First-principles data

Calculations on KRbLaSbSe4 (P2/m) with DFT-PBEsol (remark: doubtful) yield an electron effective mass m* of 0.27 m₀.

Calculations on LiSScTe (Cc) with r²SCAN+D3(BJ)-ATM yield an electron effective mass m* of 1.19 m₀.

Calculations on LiBrF2 (P63/mmc) with DFT-r2SCAN yield an electron effective mass m* of 0.84 m₀.

Calculations on Ba4BrHN2 (R-3m) with DFT (LDA) yield an electron effective mass m* of 0.75 m₀.

Calculations on CoCu2IrS4 (Pm) with DFT-r2SCAN (remark: doubtful) yield an electron effective mass m* of 0.53 m₀.

Calculations on Mg3BN3 (P4/mmm) with DFT-r2SCAN yield an electron effective mass m* of 0.30 m₀.

With DFT-r2SCAN, we obtain for SrAsH (P21/m) an electron effective mass m* of 0.42 m₀.

Calculations on HfO6SiSn2 (R3) with DFT-PBEsol yield an electron effective mass m* of 0.97 m₀.